First-principles data

According to r2SCAN+rVV10, S substituting for Se (site 2 of 2) in Ge3Se2Te (P3m1) (1 in 8) has a lattice parameter a of 3.991 angstrom, a lattice constant c of 10.53 angstrom, a mean dopant–neighbour distance over the 3 closest atoms of 2.517 angstrom and a ΔV/V (per-atom volumes) of -0.794 %.
According to r2SCAN meta-GGA, a (11-20) surface slab of BaCu2Al (slab thickness of about 13 Å, indexed in the ordered cell, Ba atoms nearest the surface replaced with Sr) (remark: doubtful) has a N(E) within ~0.2 eV of EF of 0.698 states/eV per atom.
According to DFT (PBEsol), Ti3Ir2NiInAl2 (Amm2) has a bulk modulus of 176 GPa.
According to HSE06 hybrid DFT, K5SrNa2Ag4As4 (P1) (dopants far apart) has a calculated widest band gap in the vicinity of the Fermi level of 1.305 eV and a calculated HOMO-LUMO energy gap ΔEHL of 0.000 eV.